formula	system	method	remark	result
amorphous HfO2 with 6.7 OH per nm²	reaction O-H* + Hf(NMe2)4 → O-Hf(NMe2)3* + HNMe2 (Hf(NMe2)4 = tetrakis(dimethylamido)hafnium) at a full inhibitor layer of 1-octanethiol (bound by OctSH + OH* → C8H17S* + H2O; 4.2 per nm²), less one molecule per cell,, 1.19 nm² cell, gas at 10 Pa	transition-state theory on optB88-vdW//r2SCAN+rVV10	not checked against measurements; a surface atom is drawn up, over an unknown barrier; an unconfirmed saddle; one patch of a glass that a learned potential made; the separated products may be too high; with estimated vibrations	log10 of net reaction events per site per second at 150 °C, disregarding competing reactions -13.4; log10 of net reaction events per site per second at 250 °C, disregarding competing reactions -11.8; log10 of net reaction events per site per second at 350 °C, disregarding competing reactions -10.8
bare TiN(100)	reaction [C6H13S]* + MoCl5 → Cl* + [C6H13S]MoCl4 at a full inhibitor layer of hexanethiol (bound by HexSH → C6H13S* + ½ H2; 5.6 per nm²), less one molecule per cell,, 1.78 nm² cell, gas at 10 Pa	transition-state theory on optB88-vdW//r2SCAN+rVV10	not checked against measurements; from a constrained structure, not a true saddle; the adsorbed precursor is ionized, so this holds only at about one per cell; the products lie above the transition state; with estimated vibrations	log10 of net reaction events per site per second at 400 °C, disregarding competing reactions 0.3; log10 of net reaction events per site per second at 550 °C, disregarding competing reactions -0.1
amorphous Si$_3$N$_4$ with 4.3 NH$_2$ and 4.3 NH per 100 Å² of surface	reaction [C8H17O3P]H* + HfCl4 → [C8H17O3P]HfCl3* + HCl at a full inhibitor layer of octylphosphonic acid (bound by OctPO3H2 + NH2* → PC8H18O3* + NH3; 4.3 per nm²), surface cell area 1.16 nm², p = 10 Pa	transition-state theory on rev-vdW-DF2//r2SCAN+rVV10	not checked against measurements; a chelated product may be lower; from a constrained structure, not a true saddle; its edge-sharing tetrahedra may be unusually reactive; one patch of a glass that a learned potential made; the slab has a lower form; the top may be a constrained point on the way into the layer; with estimated vibrations	log10 of net reaction events per site per second at 150 °C, disregarding competing reactions -19.5; log10 of net reaction events per site per second at 250 °C, disregarding competing reactions -16.0; log10 of net reaction events per site per second at 350 °C, disregarding competing reactions -13.7
pristine Cu(111)	reaction HfCl4 → HfCl3* + Cl* at a full inhibitor layer of benzoic acid (bound by PhCOOH → C7H5O2* + ½ H2; 5.4 per nm²), less one molecule per cell,, surface cell area 1.48 nm², p = 10 Pa	transition-state theory on r2SCAN+rVV10	not checked against measurements; from a constrained structure, not a true saddle; the inhibitors move aside, over an unknown barrier; the product can fall back, so it assumes a further step that takes 1 s; the top may be a constrained point on the way into the layer; with estimated vibrations	log10 of net reaction events per site per second at 150 °C, disregarding competing reactions -8.2; log10 of net reaction events per site per second at 250 °C, disregarding competing reactions -7.5; log10 of net reaction events per site per second at 350 °C, disregarding competing reactions -8.2
pristine W(110)	reaction Hf(NMe2)4 → C8H23HfN4* + H* (by C-H scission; Hf(NMe2)4 = tetrakis(dimethylamido)hafnium) at a full inhibitor layer of dichlorodimethylsilane (bound by SiMe2Cl2 → SiC2H6* + 2 Cl*; 2.0 per nm²), less one molecule per cell,, surface cell area 1.48 nm², p = 10 Pa	transition-state theory on r2SCAN+rVV10	not checked against measurements; assumes that the H is carried off; with estimated vibrations	log10 of net reaction events per site per second at 150 °C, disregarding competing reactions 3.2; log10 of net reaction events per site per second at 250 °C, disregarding competing reactions 1.4; log10 of net reaction events per site per second at 350 °C, disregarding competing reactions 0.1
bare NiSi(010) surface, indexed in Pnma with b as the shortest axis	reaction Hf(NMe2)4 → C8H23HfN4* + H* (by C-H scission; Hf(NMe2)4 = tetrakis(dimethylamido)hafnium) at a full inhibitor layer of aniline (bound by aniline → C6H6N* + H*; 2.7 per nm²), less one molecule per cell,, surface cell area 1.13 nm², p = 10 Pa	transition-state theory on optB88-vdW//r2SCAN+rVV10	not checked against measurements; an unconfirmed saddle; assumes that the H is carried off; the slab has a lower form; with estimated vibrations	log10 of net reaction events per site per second at 150 °C, disregarding competing reactions -9.8; log10 of net reaction events per site per second at 250 °C, disregarding competing reactions -9.3; log10 of net reaction events per site per second at 350 °C, disregarding competing reactions -9.1
amorphous SiO$_2$ with 4.1 OH/nm²	reaction O-H* + Cu(dmap)2 → O-Cu(dmap)* + Hdmap (Cu(dmap)2 = bis(1-dimethylamino-2-propoxo)copper) at a full inhibitor layer of (dimethylamino)trimethylsilane (bound by SiMe3(NMe2) + H* → SiC3H9* + C2H7N; 2.8 per nm²), surface cell area 1.45 nm², p = 10 Pa	transition-state theory on HSE06-D3(BJ)//r2SCAN+rVV10	not checked against measurements; crowded by its periodic images; one patch of a glass that a learned potential made; the slab has a lower form; with estimated vibrations	log10 of net reaction events per site per second at 150 °C, disregarding competing reactions -21.1; log10 of net reaction events per site per second at 250 °C, disregarding competing reactions -18.1; log10 of net reaction events per site per second at 350 °C, disregarding competing reactions -16.0
(110)-oriented Mo with a (2×1) superstructure of O in threefold hollows (one O per two surface Mo atoms)	reaction Ru(tmm)(CO)3 → Ru(tmm)(CO)2* + CO* (Ru(tmm)(CO)3 = tricarbonyl(trimethylenemethane)ruthenium) at a full inhibitor layer of butanethiol (bound by BuSH → C4H9S* + ½ H2; 5.0 per nm²), surface cell area 1.82 nm², p = 10 Pa	transition-state theory on optB88-vdW//r2SCAN+rVV10	not checked against measurements; a higher saddle may lie on the way; with estimated vibrations	log10 of net reaction events per site per second at 150 °C, disregarding competing reactions -31.2; log10 of net reaction events per site per second at 250 °C, disregarding competing reactions -25.5; log10 of net reaction events per site per second at 350 °C, disregarding competing reactions -22.8
pristine Ru(0001)	reaction MoOCl4 → MoOCl3* + Cl*, surface cell area 1.01 nm², p = 10 Pa	transition-state theory on rev-vdW-DF2//r2SCAN+rVV10	this method missed its lab check on sticking probabilities; a lower, reacted state exists; an upper limit; no saddle was found	log10 of net reaction events per site per second at 150 °C, disregarding competing reactions 4.2; log10 of net reaction events per site per second at 250 °C, disregarding competing reactions 4.2; log10 of net reaction events per site per second at 350 °C, disregarding competing reactions 4.1; log10 of net reaction events per site per second at 450 °C, disregarding competing reactions 4.1
hydroxylated (0001) surface of wurtzite ZnO with 5.6 bridging OH groups per nm²	reaction Hf(NMe2)4 → Hf(NMe2)3* + NMe2* (Hf(NMe2)4 = tetrakis(dimethylamido)hafnium) at a full inhibitor layer of aniline (bound by aniline + OH* → C6H6N* + H2O; 4.9 per nm²), surface cell area 1.44 nm², p = 10 Pa	transition-state theory on rev-vdW-DF2//r2SCAN+rVV10	not checked against measurements; from a constrained structure, not a true saddle; the final products' energy is unknown; the polar slab has an unscreened field; with estimated vibrations	log10 of net reaction events per site per second at 150 °C, disregarding competing reactions -99.2; log10 of net reaction events per site per second at 250 °C, disregarding competing reactions -81.7; log10 of net reaction events per site per second at 350 °C, disregarding competing reactions -69.8
amorphous Al2O3 with 7.2 OH per nm²	reaction C8H11O3Si* + H* → C8H12O3Si at a full inhibitor layer of trimethoxy(phenyl)silane (bound by SiPh(OMe)3 + H* → SiC8H11O2* + CH4O; 1.8 per nm²), 1.11 nm² cell	transition-state theory on optB88-vdW//r2SCAN+rVV10	r2SCAN+rVV10 missed its lab check on layers' densities and losses; one patch of a glass that a learned potential made; the slab has a lower form	log10 of net reaction events per site per second at 150 °C, disregarding competing reactions -3.9; log10 of net reaction events per site per second at 250 °C, disregarding competing reactions 0.8; log10 of net reaction events per site per second at 350 °C, disregarding competing reactions 4.0; log10 of net reaction events per site per second at 450 °C, disregarding competing reactions 6.3
pristine Pt(111)	reaction C6H15O3Si* + H2O → Si(nPr)(OMe)3 + OH* at a full inhibitor layer of trimethoxy(propyl)silane (bound by Si(nPr)(OMe)3 → SiC6H15O3* + ½ H2; 1.8 per nm²), surface cell area 1.67 nm², p = 10 Pa	transition-state theory on rev-vdW-DF2//r2SCAN+rVV10	r2SCAN+rVV10 missed its lab check on layers' densities and losses; the loss may only thin the layer	log10 of net reaction events per site per second at 150 °C, disregarding competing reactions -11.6; log10 of net reaction events per site per second at 250 °C, disregarding competing reactions -9.2; log10 of net reaction events per site per second at 350 °C, disregarding competing reactions -7.5; log10 of net reaction events per site per second at 450 °C, disregarding competing reactions -6.3